DFT results

Crystal & Case & Functional & Average distance between the defect O and its 2 neighbouring Si atoms in a supercell of 64 lattice sites sampled at a single k-point [Å] & net integrated spin magnetization [μ_B] \\
\hline
diamond cubic Si & substitutional Pt impurity adjacent to an interstitial O atom, charge state 0, Cs symmetry & r²SCAN & 1.626 & 0 \\